Computed values

crystal	system	theory	remark	ionisation energy (vertical) [eV]	adiabatic ionisation potential (AIP) [eV]	VEA [eV]	adiabatic electron affinity EA_ad [eV]	E(neutral) − E(anion) at the anion's equilibrium geometry [eV]
gaseous Ga(OH)2	name: dihydroxogallium	ωB97M-V//ωB97X-D3(BJ)	not checked against measurements	8.82	7.77	1.59	2.09	2.52